Simulation summary

With DFT (PBEsol), we obtain for a neutral Cu vacancy (site 2 of 2) in TaRhCu2 [I-4m2, tetragonal] (36-site supercell) a density of states within about 0.4 eV of the Fermi energy of 0.558 states/eV per atom.

With hybrid DFT (HSE06), we obtain for a (101) slab of Nb2Si [I4/mcm, tetragonal] (film thickness 9.8 Å) a work function of 3.8 eV.

Calculations on a neutral La vacancy in LaZrTaN3 [P21/m] (24-atom cell) with r2SCAN+SOC yield a density of states within about 0.4 eV of the Fermi energy of 0.325 states/eV per atom.

Calculations on TaNb2Si5Ge [P1, triclinic] with DFT (PBEsol) yield a mean atomic volume of 15 Å3/atom.